| formula | space group | system | method | volume [Å³/atom] |
|---|---|---|---|---|
| KSbS2 | C2/c, #15 | uniaxially strained by -0.75% along [010] | r²SCAN | 29.7 |